{"compound": "bare Ru(0001)", "system": "bis(ethylcyclopentadienyl)ruthenium adsorbed on a full inhibitor layer of benzoic acid (bound by PhCOOH → C7H5O2* + ½ H2; 1.9 per nm²), 1.57 nm² cell, gas at 10 Pa", "method": "transition-state theory on optB88-vdW//r2SCAN+rVV10", "remark": "not checked against measurements; with estimated vibrations", "log10 of the equilibrium fractional coverage of the molecular (non-dissociated) precursor state at 250 °C, ignoring its reactions": -4.4}
{"compound": "TiN (100), bare", "system": "MoCl5 adsorbed on a full inhibitor layer of 1,2-ethanedithiol (bound by ethanedithiol → C2H5S2* + ½ H2; 3.4 per nm²), supercell area 1.78 nm², p_gas = 10 Pa", "method": "transition-state theory on r2SCAN+rVV10", "remark": "not checked against measurements; it binds more strongly between the inhibitors; its electronic state is in doubt; the adsorbed precursor is ionized, so this holds only at about one per cell; the reference layer relaxed to a lower form; with estimated vibrations", "log10 of the equilibrium fractional coverage of the molecular (non-dissociated) precursor state at 400 °C, ignoring its reactions": 0.0}
{"compound": "clean Ta(110)", "system": "MoF6 adsorbed, supercell area 1.23 nm², p_gas = 10 Pa", "method": "transition-state theory on optB88-vdW//r2SCAN+rVV10", "remark": "not checked against measurements; the adsorbed molecule has a nearly broken bond", "log10 of the equilibrium fractional coverage of the molecular (non-dissociated) precursor state at 250 °C, ignoring its reactions": 0.0}
{"compound": "a-Si2N2O with NH2, OH and NH surface densities of 1.7, 3.4 and 3.4 nm⁻²", "system": "methoxo(methyl)bis(methylcyclopentadienyl)hafnium adsorbed, supercell area 1.18 nm², p_gas = 10 Pa", "method": "transition-state theory on rev-vdW-DF2//r2SCAN+rVV10", "remark": "not checked against measurements; one patch of a glass that a learned potential made; the slab has a lower form", "log10 of the equilibrium fractional coverage of the molecular (non-dissociated) precursor state at 250 °C, ignoring its reactions": -5.8}
{"compound": "a-SiO2/O-Co(CO)2* with 4.1 OH nm⁻², formed via O-H* + CoCp(CO)2 → O-Co(CO)2* + CpH", "system": "H2 adsorbed, supercell area 1.45 nm², p_gas = 10 Pa", "method": "transition-state theory on r2SCAN+rVV10", "remark": "not checked against measurements; one patch of a glass that a learned potential made; the precursor's own reaction is doubtful; the slab has a lower form", "log10 of the equilibrium fractional coverage of the molecular (non-dissociated) precursor state at 250 °C, ignoring its reactions": -7.1}
{"compound": "clean Cu(111)", "system": "bis(acetylacetonato)dicarbonylruthenium adsorbed on a full inhibitor layer of butanethiol (bound by BuSH → C4H9S* + ½ H2; 6.1 per nm²), less one molecule per cell,, supercell area 1.48 nm², p_gas = 10 Pa", "method": "transition-state theory on rev-vdW-DF2//r2SCAN+rVV10", "remark": "not checked against measurements; with estimated vibrations", "log10 of the equilibrium fractional coverage of the molecular (non-dissociated) precursor state at 250 °C, ignoring its reactions": -8.1}
{"compound": "amorphous HfO2 surface with an OH density of 6.7 nm⁻²", "system": "(cyclopentadienyl)tris(dimethylamido)zirconium adsorbed on a full inhibitor layer of (dimethylamino)trimethylsilane (bound by SiMe3(NMe2) + H* → SiC3H9* + C2H7N; 2.5 per nm²), supercell area 1.19 nm², p_gas = 10 Pa", "method": "transition-state theory on HSE06-D3(BJ)//r2SCAN+rVV10", "remark": "not checked against measurements; one patch of a glass that a learned potential made; with estimated vibrations", "log10 of the equilibrium fractional coverage of the molecular (non-dissociated) precursor state at 250 °C, ignoring its reactions": -7.3}
{"compound": "non-crystalline RuO2 skin on Ru(0001) carrying 3.8 OH groups per nm² (native oxide of ruthenium, modelled)", "system": "isopropoxodimethylaluminium adsorbed, supercell area 1.57 nm², p_gas = 10 Pa", "method": "transition-state theory on r2SCAN+rVV10", "remark": "not checked against measurements; a lower, reacted state exists; one patch of a glass that a learned potential made; the adsorbed molecule has a nearly broken bond; the reference surface relaxed to a lower form", "log10 of the equilibrium fractional coverage of the molecular (non-dissociated) precursor state at 250 °C, ignoring its reactions": 0.0}